Calculated properties

gas-phase dissociation Hf(MeCp)(NMe2)2 → Hf(NMe2)2 + MeCp by ωB97M-V//ωB97X-D3(BJ) (remark: not checked against measurements) → bond dissociation energy at 0 K 4.12 eV
gas-phase ion-pair dissociation e⁻ + CoOF2 → CoF2⁺ + O⁻ + e⁻ by PBE0-D3(BJ)//ωB97X-D3(BJ) (remark: not checked against measurements) → thermochemical threshold energy at 0 K 11.33 eV
tBuOH adsorbed on α-quartz SiO2(0001) with 9.7 geminal silanols per nm², adsorbed without dissociation, 0.70/nm² by rev-vdW-DF2//r²SCAN+rVV10 (remark: the same calculation in r2SCAN+rVV10 missed its lab check) → adsorption energy (negative if bound) -0.72 eV
Si, aluminum-copper pair (Al_{Si}–Cu_{i}), charge 0, C3v symmetry, atom: the defect's Al, with 4 Si and 1 Cu as neighbours by PBEsol at r²SCAN's lattice → single-atom (Einstein) wavenumber (stiffest axis, with all other atoms held, 64-site cell, one k-point) 431 cm-1
reaction Al(C2H5)(MeCp)* → Al(C2H5)* + (MeCp)* on Al/Sc-terminated Al3Sc(111) by harmonic transition-state theory on rev-vdW-DF2 (remark: this method missed its lab check on barriers) → log10 of the forward rate constant in s⁻¹ (200 °C) 11.2, log10 of the forward rate constant in s⁻¹ (300 °C) 11.4, log10 of the forward rate constant in s⁻¹ (400 °C) 11.5, log10 of the backward rate constant in s⁻¹ (300 °C, per site at unit coverages) 4.5
Al3Ti (I4/mmm), free-standing 0.44 nm thick (101) film, D022 structure, 5 atomic layers, both faces Al-terminated and cut 0.87 Å above the next Al layer by PBEsol on rescaled r²SCAN geometries (remark: this method missed its lab check on elements' work functions) → work function 3.98 eV
amorphous In-Ga-Zn oxide (In:Ga:Zn = 5:1:6), In atom (neighbours O at 2.10, 2.12, 2.13, 2.19 and 2.21 Å; nearest metal Zn at 2.97 Å; 4.06 Å from the defect) at an O vacancy (charge +1; the missing O was bonded to 1 In, 1 Ga and 2 Zn; nearest metals Ga at 1.9 Å, In at 2.0 Å, Zn at 2.0 Å, Zn at 2.8 Å and Zn at 2.9 Å) by HSE06 on r²SCAN geometries (remark: a learned potential made the glass; it may ionize in a larger cell; this form is never the stable one in HSE06) → net s spin on the atom (in its PAW sphere) 0.003 electrons, net p spin on the atom (in its PAW sphere) 0.001 electrons, net d spin on the atom (in its PAW sphere) 0.000 electrons
amorphous oxide with a metal composition of In:Ga:Zn = 3:1:1, O atom (bonded to 2 In and 1 Zn; 3.02 Å from the defect) at an O vacancy holding one H (charge -1; as H on metal; the missing O was bonded to 2 In and 1 Zn; nearest metals Ga at 1.1 Å, Zn at 1.8 Å, Zn at 2.0 Å, In at 3.3 Å and Zn at 3.4 Å) by r²SCAN (remark: not checked against measurements; a learned potential made the glass; it may ionize in a larger cell; metals trap two of the electrons, and in HSE06 such forms are almost never as stable as charge +1; without the cell's charged background, about 0.2 eV higher per unit of positive charge; with the core hole its sign may differ) → initial-state O 1s binding-energy shift (relative to its element's mean in the defect-free film) -0.61 eV, initial-state O 1s binding-energy shift (relative to the same atom without the defect) -0.07 eV
N_S in free-standing monolayer 2H-WS2 under 2% biaxial compressive strain by r²SCAN+rVV10 (remark: a lower bound, as the guest's own compounds aren't counted; not checked against measurements) → formation energy when neutral (W-rich, with N from N2 gas) 0.29 eV, formation energy when neutral (S-rich, with N from N2 gas) 1.54 eV
a-SiO2 (1 OH per 6 Si, Si36O75H6 supercell), reaction Si-OH + HF → Si-F + H2O of one molecule with one Si-OH bond, at a 1.61 Å scissile bond chosen as representative, where the attacked silicon has 4 O ligands and the leaving oxygen binds 1 H and 1 Si at 119° to the bond by r²SCAN+rVV10 (remark: this method missed its lab check on reaction energies; the glass is a bond-switching model) → free energy of reaction (each gas at 1 bar, with the by-product removed to the gas, 25 °C) -0.31 eV, free energy of reaction (each gas at 1 bar, with the by-product removed to the gas, 400 °C) -0.35 eV, free energy of reaction (each gas at 1 bar, with the by-product removed to the gas, 900 °C) -0.38 eV
gas-phase reaction AlMe3(thf) → AlMe3 + THF, thf: tetrahydrofuran by r²SCAN-D4//PBE0-D3(BJ) (remark: this method missed its lab check) → bond dissociation enthalpy at 298 K 95.3 kJ/mol
sapphire (Al2O3), iridium interstitial (Ir_{i}), net magnetization 1 μB (q = +2), 0 μB (q = +1) by HSE06 (remark: such values missed their lab check) → relaxation energy (charge +2, from the geometry of charge +1) 1.92 eV, Huang Rhys factor (charge +2, from the geometry of charge +1) 64, effective phonon energy (charge +2, along the +2/+1 configuration coordinate) 26 meV, relaxation energy (charge +1, from the geometry of charge +2) 1.93 eV, Huang Rhys factor (charge +1, from the geometry of charge +2) 57, effective phonon energy (charge +1, along the +2/+1 configuration coordinate) 29 meV
a-InZnO (In:Zn = 1:3), Zn atom (bonded to 4 O; 3.71 Å from the defect) at an O vacancy holding one H (charge +1; as H on metal; the missing O was bonded to 4 Zn; nearest metals Zn at 1.7 Å, Zn at 2.0 Å, Zn at 2.4 Å, Zn at 2.6 Å and Zn at 3.4 Å) by r²SCAN (remark: such values missed their lab check; a learned potential made the glass; includes a lasting rearrangement of the glass; the sign means little, as η is near 1) → quadrupole coupling C_Q of ⁶⁷Zn 20.6 MHz, field-gradient asymmetry η 0.92
gaseous LiCl, name: lithium chloride by binary-encounter-Bethe (BEB) theory on Hartree-Fock orbitals with an ωB97M-V threshold (remark: not checked against measurements) → total electron-impact ionization cross section at 10 eV 0.00498 Å², total electron-impact ionization cross section at 12 eV 0.797 Å², total electron-impact ionization cross section at 15 eV 2.10 Å², total electron-impact ionization cross section at 20 eV 3.66 Å², total electron-impact ionization cross section at 30 eV 5.27 Å², total electron-impact ionization cross section at 50 eV 6.17 Å²
the gas-phase dissociation SiHFBrI⁺ → SiHBrI + F⁺ by ωB97M-V//ωB97X-D3(BJ) (remark: not checked against measurements) → dissociation energy at 0 K 13.99 eV
bare Mo(110) surface, tricarbonyl(trimethylenemethane)ruthenium adsorbed on a full inhibitor layer of (dimethylamino)trimethylsilane (bound by SiMe3(NMe2) → SiC5H14N* + ½ H2; 2.0 per nm²), simulation cell cross-section 1.54 nm² by r²SCAN+rVV10 (remark: it binds more strongly between the inhibitors; its electronic state is in doubt) → shortest distance from the molecule's O to an inhibitor's H 2.46 Å, height of the precursor's Ru above the undisturbed layer's top heavy atom 1.9 Å, net Bader charge of the adsorbed molecule -0.03 e
CHC(ads) on RuSi(110) (CsCl structure type), mixed Ru–Si termination, cell cross-section 0.97 nm^2 by r²SCAN+rVV10//rev-vdW-DF2 (remark: not checked against measurements; the surface itself rearranges; at best metastable in rev-vdW-DF2) → mean formation energy per adsorbate (9.3 per nm², against CH4(g) and H2(g)) 4.25 eV
amorphous oxide with a metal composition of In:Ga:Zn = 1:3:6, O vacancy (charge +1; the missing O was bonded to 3 In and 1 Zn; nearest metals In at 2.3 Å, Zn at 2.5 Å, In at 2.5 Å, In at 2.6 Å and In at 3.0 Å) by HSE06 (remark: not checked against measurements; a learned potential made the glass; it may ionize in a larger cell) → energy relative to the mean of the two neighbouring charge states (positive if this form is never stable) 0.30 eV
chemisorbed H atom on cyclopentadienyl-modified Ru(10-15) (2.4 ligands/nm²), cell cross-section 1.69 nm^2 by rev-vdW-DF2 (remark: the search may have missed a lower arrangement of the layer) → net Bader charge on the adsorbate -0.27 e, work function change on adsorption 0.03 eV, highest harmonic wavenumber of the adsorbate 1295 cm-1
[Cr(H2O)6]^3+ + C3H4N2 <=> [Cr(C3H4N2)(H2O)5]^3+ + H2O (aqueous), ligand, in any protonation state: imidazole by PBE0-D3(BJ)/SMD//B3LYP-D4 with no outer waters (remark: the same calculation in ωB97M-V/SMD missed its lab check; the method's mean absolute error on like measurements is 8.8 log units) → log10 of the binding constant at 25 °C 7.5
aqueous cleavage of the Al-N bond of [Al(OH)3-NH2]⁻ (a cluster model of AlN in an alkali) by H2O2 (keeping its O-O bond), 3 additional explicit water molecules, 1 M etchant, pathway in which the metal first binds the incoming group by LC-ωPBE-D3(BJ)/SMD//B3LYP-D4 (remark: this method missed its lab check; the change with temperature is unreliable; the metal has fewer neighbors than in many solids, so may react far more easily than its film; the metal may hold too few waters; ωB97M-V's barriers on metals are below measured ones) → log10 of the Eyring rate per bond in s⁻¹ (80 °C, 1 mol/L of etchant) 6.6
loss of a C atom from CH3C(C)NH* to the Rh(111) surface, leaving CH3CNH* + C* by r²SCAN+rVV10//rev-vdW-DF2 (remark: not checked against measurements; the slab's lower magnetic state isn't used) → reaction energy (each species adsorbed separately) -0.23 eV
Pca2_1 Hf0.5Zr0.5O2 (111) slab in vacuum (5 cation layers), polarization along c, alternating Hf and Zr planes, 1 F⁻ adsorbed on the positive surface and as many H⁺ on the negative surface per 45 Å² cell by r²SCAN+rVV10 (remark: not checked against measurements) → surface stress along the cell's 7.14 Å edge (positive if tensile) 4.72 N/m, surface stress perpendicular to the cell's 7.14 Å edge (positive if tensile) 3.07 N/m, magnitude of the shear surface stress along the cell's 7.14 Å edge 0.11 N/m
Al_Ni substitution at the CSL Σ5 (210)[001] symmetric tilt boundary in CaF2-structured NiSi2, 1.30 nm² per solute atom by PBEsol (remark: not checked against measurements) → segregation energy from a substitutional site in bulk NiSi2 (negative if bound) (most stable site) -1.79 eV
dissociation of adsorbed SiH2Cl into adsorbed SiH2 and an adsorbed Cl atom on Si-terminated MnP-type RhSi(011) (axes b < a < c) by r²SCAN+rVV10//rev-vdW-DF2 (remark: the same calculation in rev-vdW-DF2 missed its lab check) → activation barrier from the adsorbed reactant 0.12 eV
gas-phase dissociation SiMe2F(NHSiMe3) → SiMe2(NHSiMe3) + F by B2GP-PLYP-D3(BJ)//ωB97X-D3(BJ) (remark: not checked against measurements) → bond dissociation energy at 0 K 6.88 eV
gas-phase electron-impact dissociative ionization AsBr + e⁻ → As⁺ + Br + 2e⁻ by B2GP-PLYP-D3(BJ)//ωB97X-D3(BJ) (remark: not checked against measurements; an atom's spin-orbit lowering may be too small) → thermochemical threshold energy at 0 K 12.27 eV
hydroxylated monoclinic ZrO2(-111) surface (4.5 bridging OH/nm²), Cl atom (bonded to Zr of the surface; accepting 2 H bonds from O) of reacted SiMe3Cl (split into C3H9Si (on O) and Cl (on Zr)), adsorbate coverage of 0.75 per nm² by r²SCAN+rVV10 (remark: other products may be lower) → bond length Cl-Zr (to the surface) 2.66 Å, shortest hydrogen-bond length from H to its acceptor (accepted from O) 1.99 Å, height above the adsorbate-free surface's top heavy atom 1.1 Å
4H-SiC, tantalum interstitial (Ta_{i}), 4H polytype, charge -1, atom: C with 4 Si at 1.86 to 2.03 Å and 1 Ta at 2.37 Å, 2.4 Å from the defect by PBEsol ΔSCF on r²SCAN geometries (remark: such values missed their lab check) → core-level C 1s binding-energy shift (relative to the same site in the perfect crystal) -0.04 eV, core-level C 1s binding-energy shift (relative to the mean over C's sites in the perfect crystal) -0.01 eV
low-density non-crystalline InGaZnO4 (mass density 5.24 g/cm³), Zn atom (bonded to 4 O; 2.47 Å from the defect) at interstitial H (charge +1; as a hydroxyl; nearest metals Ga at 2.3 Å, Zn at 2.5 Å, In at 2.6 Å, Ga at 2.8 Å and Zn at 3.4 Å) by r²SCAN (remark: not checked against measurements; a learned potential made the glass; includes a lasting rearrangement of the glass; without the cell's charged background, about 0.2 eV higher per unit of positive charge; with the core hole its sign may differ) → initial-state Zn 1s binding-energy shift (relative to its element's mean in the defect-free film) -0.11 eV, initial-state Zn 1s binding-energy shift (relative to the same atom without the defect) 0.13 eV
InCl3⁻ + NH3⁺ ion-pair channel of gas-phase InCl3(NH3) under electron impact by CCSD(T)//ωB97X-D3(BJ) (remark: not checked against measurements) → thermochemical threshold energy at 0 K 8.97 eV
a-InGaO (In:Ga = 1:1), O atom (neighbours In at 2.17 Å (which has 5 O), In at 2.17 Å (5 O), In at 2.19 Å (6 O), In at 2.31 Å (6 O)), defect-free quenched configuration #4, spectral broadening 1 eV, measured ZnO peak used as the energy calibration standard by LAK with a full core hole on r²SCAN geometries (remark: not checked against measurements; a learned potential made the glass) → peak cross-section of the O K-edge absorption (1st of 2 peaks) 1.12 Mb, peak cross-section of the O K-edge absorption (2nd of 2 peaks) 0.89 Mb